{"compound": "SiOCH, modeled as methylated amorphous SiO2 with 2.8 Si-CH3 and 1.4 OH per nm²", "system": "reaction O-H* + HfCl4 → O-HfCl3* + HCl at a full inhibitor layer of (dimethylamino)trimethylsilane (bound by SiMe3(NMe2) + H* → SiC3H9* + C2H7N; 0.7 per nm²), at a gas pressure of 10 Pa, in a 1.45 nm² simulation cell", "method": "transition-state theory on HSE06-D3(BJ)//r2SCAN+rVV10", "remark": "not checked against measurements; one patch of a glass that a learned potential made; the slab may have a lower form; with estimated vibrations", "log₁₀ of the net reaction rate per surface site (s⁻¹) at 150 °C, side reactions ignored": -1.1, "log₁₀ of the net reaction rate per surface site (s⁻¹) at 250 °C, side reactions ignored": -0.9, "log₁₀ of the net reaction rate per surface site (s⁻¹) at 350 °C, side reactions ignored": -0.7}
{"compound": "amorphous Si3N4 with 4.3×10¹⁴ cm⁻² NH2 and 4.3×10¹⁴ cm⁻² NH", "system": "reaction N-H* + Ru(PhEt)(Et-chd) → N-Ru(Et-chd)(PhEt·H)* (Ru(PhEt)(Et-chd) = (1-ethyl-1,4-cyclohexadiene)(ethylbenzene)ruthenium) at a full inhibitor layer of acetylacetone (enol) (bound by Hacac + NH2* → C5H7O2* + NH3; 3.4 per nm²), at a gas pressure of 10 Pa, in a 1.16 nm² simulation cell", "method": "transition-state theory on HSE06-D3(BJ)//r2SCAN+rVV10", "remark": "not checked against measurements; crowded by its periodic images; from a constrained structure, not a true saddle; its edge-sharing tetrahedra may be unusually reactive; one patch of a glass that a learned potential made; the final products' energy is unknown; the slab has a lower form; with estimated vibrations", "log₁₀ of the net reaction rate per surface site (s⁻¹) at 150 °C, side reactions ignored": -94.5, "log₁₀ of the net reaction rate per surface site (s⁻¹) at 250 °C, side reactions ignored": -76.9, "log₁₀ of the net reaction rate per surface site (s⁻¹) at 350 °C, side reactions ignored": -65.0}
{"compound": "a-Al2O3 with an OH site density of 7.2 sites/nm²", "system": "reaction MoF6 → MoF5* + F* at a full inhibitor layer of ethanol (bound by EtOH + OH* → C2H5O* + H2O; 5.4 per nm²), at a gas pressure of 10 Pa, in a 1.11 nm² simulation cell", "method": "transition-state theory on optB88-vdW//r2SCAN+rVV10", "remark": "not checked against measurements; one patch of a glass that a learned potential made; the product can fall back, so it assumes a further step that takes 1 s; the slab has a lower form; with estimated vibrations", "log₁₀ of the net reaction rate per surface site (s⁻¹) at 250 °C, side reactions ignored": -12.6, "log₁₀ of the net reaction rate per surface site (s⁻¹) at 400 °C, side reactions ignored": -12.6, "log₁₀ of the net reaction rate per surface site (s⁻¹) at 550 °C, side reactions ignored": -12.6}
{"compound": "pristine W(110)", "system": "reaction Hf(NMe2)4 → Hf(NMe2)3* + NMe2* (Hf(NMe2)4 = tetrakis(dimethylamido)hafnium) at a full inhibitor layer of 1-hexyne (bound by BuCCH → C6H9* + ½ H2; 5.4 per nm²), at a gas pressure of 10 Pa, in a 1.48 nm² simulation cell", "method": "transition-state theory on optB88-vdW//r2SCAN+rVV10", "remark": "not checked against measurements; from a constrained structure, not a true saddle; the final products' energy is unknown; with estimated vibrations", "log₁₀ of the net reaction rate per surface site (s⁻¹) at 150 °C, side reactions ignored": -69.1, "log₁₀ of the net reaction rate per surface site (s⁻¹) at 250 °C, side reactions ignored": -57.2, "log₁₀ of the net reaction rate per surface site (s⁻¹) at 350 °C, side reactions ignored": -49.1}
{"compound": "amorphous HfO2 with 6.7 OH per nm²", "system": "reaction Hf(NEtMe)4 → HfC12H32N4(H)* (in which the surface's O-H bond parts, with what it took from the surface in brackets; Hf(NEtMe)4 = tetrakis(ethylmethylamido)hafnium) at a full inhibitor layer of acetylacetone (enol) (bound by Hacac + OH* → C5H7O2* + H2O; 3.3 per nm²), 1.19 nm² cell, gas at 10 Pa", "method": "transition-state theory on ωB97M-V//r2SCAN+rVV10", "remark": "not checked against measurements; a product has no bond to the surface, and might desorb; crowded by its periodic images; one patch of a glass that a learned potential made; the product can fall back, so it assumes a further step that takes 1 s; with estimated vibrations", "log₁₀ of the net reaction rate per surface site (s⁻¹) at 150 °C, side reactions ignored": -23.9, "log₁₀ of the net reaction rate per surface site (s⁻¹) at 250 °C, side reactions ignored": -23.2, "log₁₀ of the net reaction rate per surface site (s⁻¹) at 350 °C, side reactions ignored": -22.7}
{"compound": "pristine Mo(110)", "system": "reaction Mo(cht)(CO)3 → Mo(cht)(CO)3* (between the inhibitors; Mo(cht)(CO)3 = tricarbonyl(cycloheptatriene)molybdenum) at a full inhibitor layer of ethanol (bound by EtOH → C2H5O* + ½ H2; 5.9 per nm²), at a gas pressure of 10 Pa, in a 1.54 nm² simulation cell", "method": "transition-state theory on rev-vdW-DF2//r2SCAN+rVV10", "remark": "not checked against measurements; from a constrained structure, not a true saddle; the inhibitors move aside, over an unknown barrier; the top may be a constrained point on the way into the layer; with estimated vibrations", "log₁₀ of the net reaction rate per surface site (s⁻¹) at 150 °C, side reactions ignored": -22.1, "log₁₀ of the net reaction rate per surface site (s⁻¹) at 250 °C, side reactions ignored": -18.6, "log₁₀ of the net reaction rate per surface site (s⁻¹) at 350 °C, side reactions ignored": -16.3}
{"compound": "pristine Ru(0001)", "system": "reaction Hf(NMe2)4 → C8H23HfN4* + H* (by C-H scission; Hf(NMe2)4 = tetrakis(dimethylamido)hafnium) at a full inhibitor layer of iodoethane (bound by EtI → C2H4* + I* + ½ H2; 2.5 per nm²), at a gas pressure of 10 Pa, in a 1.57 nm² simulation cell", "method": "transition-state theory on r2SCAN+rVV10", "remark": "not checked against measurements; assumes that the H is carried off; with estimated vibrations", "log₁₀ of the net reaction rate per surface site (s⁻¹) at 150 °C, side reactions ignored": -2.8, "log₁₀ of the net reaction rate per surface site (s⁻¹) at 250 °C, side reactions ignored": -3.5, "log₁₀ of the net reaction rate per surface site (s⁻¹) at 350 °C, side reactions ignored": -4.0}
{"compound": "pristine Cu(111)", "system": "reaction C4H10N* + H2 → BuNH2 + H* at a full inhibitor layer of butylamine (bound by BuNH2 → C4H10N* + ½ H2; 6.1 per nm²), at a gas pressure of 10 Pa, in a 1.48 nm² simulation cell", "method": "transition-state theory on r2SCAN+rVV10", "remark": "this method missed its lab check on layers' densities and losses; a higher saddle may lie on the way; an unconfirmed saddle; the saddle may be that of another motion; with estimated vibrations", "log₁₀ of the net reaction rate per surface site (s⁻¹) at 150 °C, side reactions ignored": -6.0, "log₁₀ of the net reaction rate per surface site (s⁻¹) at 250 °C, side reactions ignored": -4.1, "log₁₀ of the net reaction rate per surface site (s⁻¹) at 350 °C, side reactions ignored": -2.8, "log₁₀ of the net reaction rate per surface site (s⁻¹) at 450 °C, side reactions ignored": -1.9}
{"compound": "TiN(100) (clean surface)", "system": "reaction [C5H7O2]* + Ru(EtCp)2 → EtCp* + [C5H7O2]Ru(EtCp)* (Ru(EtCp)2 = bis(ethylcyclopentadienyl)ruthenium) at a full inhibitor layer of acetylacetone (enol) (bound by Hacac → C5H7O2* + ½ H2; 3.4 per nm²), at a gas pressure of 10 Pa, in a 1.78 nm² simulation cell", "method": "transition-state theory on r2SCAN+rVV10", "remark": "not checked against measurements; a structure isn't fully relaxed; a surface atom is drawn up, over an unknown barrier; from a constrained structure, not a true saddle; its electronic state is in doubt; the final products' energy is unknown; with estimated vibrations", "log₁₀ of the net reaction rate per surface site (s⁻¹) at 150 °C, side reactions ignored": -87.1, "log₁₀ of the net reaction rate per surface site (s⁻¹) at 250 °C, side reactions ignored": -70.6, "log₁₀ of the net reaction rate per surface site (s⁻¹) at 350 °C, side reactions ignored": -59.4}
{"compound": "bare TiSi2 (C54) (001)", "system": "reaction [C6H6N]* + Ru(tmm)(CO)3 → [C6H6N]Ru(tmm)(CO)2* + CO (Ru(tmm)(CO)3 = tricarbonyl(trimethylenemethane)ruthenium) at a full inhibitor layer of aniline (bound by aniline → C6H6N* + H*; 4.5 per nm²), less one molecule per cell,, at a gas pressure of 10 Pa, in a 1.57 nm² simulation cell", "method": "transition-state theory on rev-vdW-DF2//r2SCAN+rVV10", "remark": "not checked against measurements; from a constrained structure, not a true saddle; the final products' energy is unknown; the slab has a lower form; with estimated vibrations", "log₁₀ of the net reaction rate per surface site (s⁻¹) at 150 °C, side reactions ignored": -36.6, "log₁₀ of the net reaction rate per surface site (s⁻¹) at 250 °C, side reactions ignored": -30.0, "log₁₀ of the net reaction rate per surface site (s⁻¹) at 350 °C, side reactions ignored": -25.5}
{"compound": "a-TiO2 with an OH site density of 4.1 sites/nm²", "system": "reaction Si(nPr)(OMe)3 → Si(nPr)(OMe)2* + OMe* (Si(nPr)(OMe)3 = trimethoxy(propyl)silane), at a gas pressure of 10 Pa, in a 1.46 nm² simulation cell", "method": "transition-state theory on r2SCAN+rVV10", "remark": "this method missed its lab check on sticking probabilities; one patch of a glass that a learned potential made; the product can fall back, so it assumes a further step that takes 1 s", "log₁₀ of the net reaction rate per surface site (s⁻¹) at 150 °C, side reactions ignored": 0.9, "log₁₀ of the net reaction rate per surface site (s⁻¹) at 250 °C, side reactions ignored": -2.4, "log₁₀ of the net reaction rate per surface site (s⁻¹) at 350 °C, side reactions ignored": -4.8, "log₁₀ of the net reaction rate per surface site (s⁻¹) at 450 °C, side reactions ignored": -6.4}
{"compound": "wurtzite CoO(0001) with 5.7 bridging OH per nm² (a model of cobalt's native oxide)", "system": "reaction [C5H7O2]* + Ru(tmm)(CO)3 → [C5H7O2]Ru(tmm)(CO)2* + CO (Ru(tmm)(CO)3 = tricarbonyl(trimethylenemethane)ruthenium) at a full inhibitor layer of acetylacetone (enol) (bound by Hacac + OH* → C5H7O2* + H2O; 2.8 per nm²), less one molecule per cell,, 1.40 nm² cell, gas at 10 Pa", "method": "transition-state theory on rev-vdW-DF2//r2SCAN+rVV10", "remark": "not checked against measurements; a higher saddle may lie on the way; other bonds change too; this method nearly closes the oxide's gap; with estimated vibrations", "log₁₀ of the net reaction rate per surface site (s⁻¹) at 150 °C, side reactions ignored": -26.7, "log₁₀ of the net reaction rate per surface site (s⁻¹) at 250 °C, side reactions ignored": -21.8, "log₁₀ of the net reaction rate per surface site (s⁻¹) at 350 °C, side reactions ignored": -18.4}
{"compound": "hydroxylated monoclinic ZrO2(-111) with 4.5 bridging OH nm⁻²", "system": "reaction O-H* + MoCl5 → O-MoCl4* + HCl at a full inhibitor layer of bis(dimethylamino)dimethylsilane (bound by SiMe2(NMe2)2 + H* → SiC4H12N* + C2H7N; 2.3 per nm²), at a gas pressure of 10 Pa, in a 1.33 nm² simulation cell", "method": "transition-state theory on rev-vdW-DF2//r2SCAN+rVV10", "remark": "not checked against measurements; a structure isn't fully relaxed; from a constrained structure, not a true saddle; the final products' energy is unknown; the reference layer relaxed to a lower form; with estimated vibrations", "log₁₀ of the net reaction rate per surface site (s⁻¹) at 250 °C, side reactions ignored": -30.5, "log₁₀ of the net reaction rate per surface site (s⁻¹) at 400 °C, side reactions ignored": -23.8, "log₁₀ of the net reaction rate per surface site (s⁻¹) at 550 °C, side reactions ignored": -19.5}